Simulation summary

BiZn6Al6Ir5O24 [P-3m1] by DFT (r2SCAN) → crystal density 7.74 g/cm^3, energy relative to competing phases 174 meV atom⁻¹, atomization energy per atom 5.09 eV/atom
Hf2CN [R-3m] by DFT (r2SCAN) → crystal density 13.20 g/cm^3, atomization energy per atom 7.90 eV/atom, DOS at EF 0.219 per eV per atom